PBEsol run on ThIrSi₃ (No. 107), neutral silicon-on-iridium antisite defect (Si_Ir), 25-atom cell, from the pure elements finished: formation enthalpy = 3.8 eV
PBEsol run on Ba₂PI (No. 166), neutral phosphorus-on-iodine antisite defect (P_I), 28-atom cell, from the pure elements finished: formation enthalpy = 4.1 eV
r2SCAN run on BaUSi₂O₈ (No. 63), neutral interstitial hydrogen (Hᵢ), 24-atom cell, from the pure elements (remark: doubtful: it includes the strain energy of another functional's geometry) finished: formation enthalpy = 2.5 eV
r2SCAN run on Zr₂AuAl₃ (No. 166), neutral missing gold atom (v_Au), 48-atom cell, from the pure elements finished: formation enthalpy = 3.0 eV